First-principles data

[r2SCAN meta-GGA] SrAl2HfO6 (R32): theoretical band gap = 4.32 eV
[r2SCAN-L] Sc6FeAg2 (Amm2), +1.6% biaxial strain in the (010) plane: volume = 20.9 Å³ per atom
[PBEsol+DMFT] Mn2Au5Si (Pbam): largest lasting moment of a d shell in the paramagnet = 3.868 μB, largest instantaneous moment of a d shell = 3.944 μB
[r2SCAN meta-GGA] LuCoAl4 (Cmcm) (remark: doubtful: it includes the strain energy of another functional's geometry): formation energy = -0.48 eV per atom
[GGA-PBEsol] SrRuTeO6 (P312), ε_biax = -1.5% in the (0001) plane: net magnetic moment = 0.22 μB per atom
[mBEEF] Cd3Be2Se5 (Imm2): hole mass (harmonic mean over directions) = 0.391 m_e
[PET-OMAD-S (machine-learned potential)] ZnBe2S2Se (C222): formation energy = -0.68 eV per atom
[WC] CsCl-type NiO (remark: not the ground state): net magnetic moment = 0.91 μB per atom
[PET-OMat-S (machine-learned potential)] Pd2AgSb (P4/mmm) (remark: doubtful: it relaxed to a cell whose proportions differ from the given one's by over 8%): volume = 17.6 Å³ per atom
[r2SCAN meta-GGA] RbPbCl3 (R-3), +0.8% biaxial strain in the (11-20) plane: energy relative to the unstrained cell = 0.104 meV/atom, mean in-plane stress, positive in tension = 0.101 GPa
[GGA-PBEsol] HfPdCoGa (F-43m): net magnetic moment = 0.08 μB per atom
[r2SCAN meta-GGA] TiAsO4F (C2/m): theoretical smallest direct gap = 3.561 eV